DFT-LDA run on indium (space group I4/mmm) finished: mass density = 7.715 g/cm³, average nearest-neighbor distance ⟨d_NN⟩ = 3.238 angstrom; vs measured: density = 7.31 g/cm³ (A6, 298 K)
rev-vdW-DF2 run on CrNbTe4 (space group P2/m) finished: mass density = 6.944 g/cm³, average nearest-neighbor distance ⟨d_NN⟩ = 2.722 angstrom, lattice parameter a = 6.355 angstrom, lattice parameter b = 3.716 angstrom, unit-cell parameter c = 6.635 angstrom, angle between the a and c axes of the conventional cell = 90.27 degrees
GGA-PBE run on TaPO (space group P21/c) finished: mass density = 8.683 g/cm³, average nearest-neighbor distance ⟨d_NN⟩ = 2.181 angstrom, lattice parameter a = 5.951 angstrom, lattice parameter b = 5.674 angstrom, unit-cell parameter c = 5.224 angstrom, angle between the a and c axes of the conventional cell = 98.73 degrees
GGA-PBE run on Mg4SnSiO8 (space group F-43m), (001) in-plane biaxial strain of +1.5% finished: mass density = 4.056 g/cm³, average nearest-neighbor distance ⟨d_NN⟩ = 1.890 angstrom, shortest center-to-vertex distance in the Sn coordination polyhedron = 1.967 angstrom, longest Sn bond length in the first coordination shell = 1.967 angstrom, strain along the (001) plane normal = -1.406 %